Calculations on P6₃/mmc BN (0001) deposited on P6₃/mmc Co (0001) with r2SCAN+rVV10 (remark: an idealized interface; this method failed its lab check) yield an inverse interfacial capacitance density at fixed ionic positions of -5.5 m²/F and an extra SiO₂-equivalent thickness with electronic screening only of -1.9 Å.
Calculations on V3Pt on c-BN(001) with r2SCAN with HSE06 band edges (remark: this method failed its lab check) yield a Schottky barrier Φn of 3.39 eV and a Schottky barrier Φp of 2.39 eV.
Calculations on ZrO₂ (001) (baddeleyite type) covered by TiN (001) with r2SCAN+rVV10 (remark: this method failed a lab check: a work of adhesion's change between two substrates) yield an interface separation energy of 1.06 J/m^2, a work of adhesion (limited to the metal's work of cohesion) of 1.06 J/m^2 and a wetting angle θ of 114 degrees.
Calculations on Fm-3m BaF₂ (111)/F-43m SiGe (110) with r2SCAN+rVV10 with HSE06 band edges yield a VBM of BaF₂ relative to SiGe of -5.39 eV and a CBM of BaF₂ relative to SiGe of 2.44 eV.
Calculations on P6₃/mmc Cr₂AlC (0001) deposited on I-42m Cu₂CdSiTe₄ (110) with r2SCAN+rVV10 yield a shortest nearest-neighbor distance across the interface of 2.51 Å and an interface dipole of 0.07 eV.
With r2SCAN+rVV10, we obtain for Ta-terminated CuAl2-type Ta₂B (001) covered by Pb (111) an interface separation energy of 2.24 J/m^2, a work of adhesion (limited to the metal's work of cohesion) of 0.93 J/m^2, a wetting angle θ of 0 degrees and an interface distance d_int of 2.53 Å.
With r2SCAN+rVV10 with HSE06 band edges, we obtain for Ibam Ba₂ZnAs₂ (010)/I-42m Zr₃GeO₈ (101) a VBM of Ba₂ZnAs₂ relative to Zr₃GeO₈ of 3.64 eV and a CBM of Ba₂ZnAs₂ relative to Zr₃GeO₈ of -0.96 eV.
With r2SCAN+rVV10, we obtain for P6₄22 TaSi₂ (10-10) deposited on C2/m In₂Ge₂O₇ (010) a shortest nearest-neighbor distance across the interface of 1.80 Å and an interface dipole of -0.45 eV.
Calculations on Cmcm BaPd (010) deposited on P6₃/mmc PtSn (10-11) with r2SCAN+rVV10 yield a work of separation per unit area of 1.68 J/m^2, a shortest nearest-neighbor distance across the interface of 2.78 Å and a contact potential difference (CPD) of -2.72 eV.
Calculations on P-3m1 PtTe2(0001) on R3m MoS2(0001) with r2SCAN+rVV10 with HSE06 band edges (remark: this method failed a lab check: a barrier's change between two metals on one substrate) yield a Schottky barrier Φn of 0.42 eV and a Schottky barrier Φp of 0.99 eV.
Calculations on P4₂/mnm TiO₂ (101) deposited on Fm-3m Ir (111) with r2SCAN+rVV10 (remark: this method missed its lab check) yield a normal component of the film's electronic dielectric tensor of 7.42.
With r2SCAN with HSE06 band edges, we obtain for the RuB₂/BP (001) metal-semiconductor junction (remark: this method failed its lab check) a Schottky barrier Φn of 1.25 eV and a Schottky barrier Φp of 0.70 eV.
Calculations on Zr3Si2 on Si(001), with segregated W with r2SCAN yield an interfacial energy of 0.75 J/m^2.
Calculations on In on ZnO(000-1) with r2SCAN with HSE06 band edges (remark: this method failed its lab check) yield a Schottky barrier Φn of 0.13 eV and a Schottky barrier Φp of 2.37 eV. When In on ZnO is measured, the Schottky barrier for electrons is 0.3 eV (300 K, n-type; average where reported values spread).
Calculations on the IrSi/6H-SiC (0001) metal-semiconductor junction with r2SCAN with HSE06 band edges (remark: this method failed its lab check) yield a Schottky barrier Φn of 1.77 eV and a Schottky barrier Φp of 1.14 eV.
Calculations on the ZrW₂/diamond (001) metal-semiconductor junction with r2SCAN with HSE06 band edges (remark: this method failed its lab check) yield a Schottky barrier Φn of 3.95 eV and a Schottky barrier Φp of 1.34 eV.